DFT results

- Ba₆Bi₃O₂ [I4/mmm]: r2SCAN+rVV10 theoretical density 6.16 g/cm^3, energy relative to competing phases 63 meV atom⁻¹, cohesive energy 4.18 eV atom⁻¹, DOS at EF 0.54 per eV per atom
- SbTe₃ [P4/mmm]: r2SCAN+rVV10 theoretical density 6.69 g/cm^3, energy relative to competing phases 124 meV atom⁻¹, cohesive energy 2.53 eV atom⁻¹, DOS at EF 0.568 per eV per atom
- Co₃Pd₄ [C2/m]: GGA-PBEsol theoretical density 10.99 g/cm^3, energy relative to competing phases 68 meV atom⁻¹, DOS at EF 1.01 per eV per atom
- Zr₅AlSn₂ [I4/mcm]: GGA-PBEsol theoretical density 7.07 g/cm^3, energy relative to competing phases -16 meV atom⁻¹, DOS at EF 0.89 per eV per atom
- Li₂HfP₂ [P3̄m1]: r2SCAN+rVV10 theoretical density 5.08 g/cm^3, energy relative to competing phases -33 meV atom⁻¹, cohesive energy 4.46 eV atom⁻¹
- Rb₃O [P6₃/mcm]: r²SCAN theoretical density 2.03 g/cm^3, energy relative to competing phases -3 meV atom⁻¹, cohesive energy 2.08 eV atom⁻¹, DOS at EF 0.42 per eV per atom
- La3Os2O10 [C2/m]: r²SCAN theoretical density 8.04 g/cm^3, energy relative to competing phases -32 meV atom⁻¹, cohesive energy 6.30 eV atom⁻¹
- Pd₃Zn [P4/mmm]: r²SCAN theoretical density 11.06 g/cm^3, energy relative to competing phases 15 meV atom⁻¹, cohesive energy 3.79 eV atom⁻¹, DOS at EF 0.46 per eV per atom
- Bi₄InSe₇ [P3̄m1]: r2SCAN+rVV10 theoretical density 7.34 g/cm^3, energy relative to competing phases 39 meV atom⁻¹, cohesive energy 3.08 eV atom⁻¹, DOS at EF 0.63 per eV per atom
- ordered BeTe₀.₆Se₀.₄ [C2]: r2SCAN+rVV10 theoretical density 4.80 g/cm^3, energy relative to competing phases 27 meV atom⁻¹, cohesive energy 3.85 eV atom⁻¹
- RhAuSn₂ [P3̄m1]: r²SCAN theoretical density 10.80 g/cm^3, energy relative to competing phases -21 meV atom⁻¹, cohesive energy 4.18 eV atom⁻¹, DOS at EF 0.40 per eV per atom
- MoIr₂ [Immm]: r²SCAN theoretical density 18.23 g/cm^3, energy relative to competing phases 122 meV atom⁻¹, cohesive energy 6.87 eV atom⁻¹, DOS at EF 0.79 per eV per atom
- pseudobrookite-type Sc₂TiO₅: r2SCAN+rVV10 theoretical density 3.64 g/cm^3, energy relative to competing phases 13 meV atom⁻¹, cohesive energy 7.15 eV atom⁻¹
- Ba₂Te₃ [P1̄]: r²SCAN theoretical density 5.11 g/cm^3, energy relative to competing phases 65 meV atom⁻¹, cohesive energy 3.82 eV atom⁻¹
- HfIn [P4/mmm]: r²SCAN theoretical density 11.41 g/cm^3, energy relative to competing phases -19 meV atom⁻¹, cohesive energy 4.64 eV atom⁻¹, DOS at EF 0.53 per eV per atom
- Sn5Se6 [C2/m]: vdW-DF-cx theoretical density 5.98 g/cm^3, energy relative to competing phases 24 meV atom⁻¹, DOS at EF 0.36 per eV per atom
- ordered ScMg₀.₅Zn₁.₅ [P3̄m1]: r²SCAN theoretical density 4.81 g/cm^3, energy relative to competing phases 6 meV atom⁻¹, cohesive energy 2.71 eV atom⁻¹, DOS at EF 0.54 per eV per atom
- CdZn₂S₃ [Cc]: r²SCAN theoretical density 4.41 g/cm^3, energy relative to competing phases 10 meV atom⁻¹, cohesive energy 3.05 eV atom⁻¹
- LaSbS₃ [P2₁/c]: r2SCAN+rVV10 theoretical density 4.61 g/cm^3, energy relative to competing phases 37 meV atom⁻¹, cohesive energy 4.63 eV atom⁻¹
- MgFeSi₂O₆ [C2/c]: r2SCAN+U theoretical density 3.47 g/cm^3, energy relative to competing phases 32 meV atom⁻¹
- ScZr₄N [C2/c]: r²SCAN theoretical density 5.76 g/cm^3, energy relative to competing phases 63 meV atom⁻¹, cohesive energy 5.92 eV atom⁻¹, DOS at EF 0.95 per eV per atom
- ScInS₃ [I4₁/amd]: r2SCAN+rVV10 theoretical density 3.68 g/cm^3, energy relative to competing phases 34 meV atom⁻¹, cohesive energy 4.68 eV atom⁻¹
- n = 2 Ruddlesden–Popper Sr₃Ti₂O₇: r²SCAN theoretical density 5.05 g/cm^3, energy relative to competing phases -2 meV atom⁻¹, cohesive energy 6.28 eV atom⁻¹
- Nb₃C₂ [R3̄m]: r²SCAN theoretical density 7.75 g/cm^3, energy relative to competing phases 16 meV atom⁻¹, cohesive energy 7.54 eV atom⁻¹, DOS at EF 0.34 per eV per atom
- Zn₃BeTe₄ [I4̄2m]: r2SCAN+rVV10 theoretical density 5.59 g/cm^3, energy relative to competing phases 6 meV atom⁻¹, cohesive energy 2.88 eV atom⁻¹
- BaAs [P6̄2m]: r2SCAN+rVV10 theoretical density 4.92 g/cm^3, energy relative to competing phases 1 meV atom⁻¹, cohesive energy 3.94 eV atom⁻¹
- LaCu₂O₄ [C2/c]: r2SCAN+U theoretical density 6.49 g/cm^3, energy relative to competing phases -21 meV atom⁻¹
- Ba₃CoO₅ [P4/ncc]: r²SCAN theoretical density 5.90 g/cm^3, energy relative to competing phases -13 meV atom⁻¹, cohesive energy 5.19 eV atom⁻¹
- CuIn2Se4 [Fd-3m]: r2SCAN+rVV10 theoretical density 6.10 g/cm^3, energy relative to competing phases 47 meV atom⁻¹, cohesive energy 3.39 eV atom⁻¹, DOS at EF 0.54 per eV per atom
- Sc₅Si₃ [P6₃/mcm]: r²SCAN theoretical density 3.27 g/cm^3, energy relative to competing phases -90 meV atom⁻¹, cohesive energy 5.08 eV atom⁻¹, DOS at EF 0.60 per eV per atom [experiment: density 3.3 g/cm³ (Mn5Si3 type)]
- YInSe₃ [R3m]: r2SCAN+rVV10 theoretical density 5.12 g/cm^3, energy relative to competing phases 26 meV atom⁻¹, cohesive energy 4.43 eV atom⁻¹
- Hf₂N₂S [Immm]: r²SCAN theoretical density 8.36 g/cm^3, energy relative to competing phases 44 meV atom⁻¹, cohesive energy 7.00 eV atom⁻¹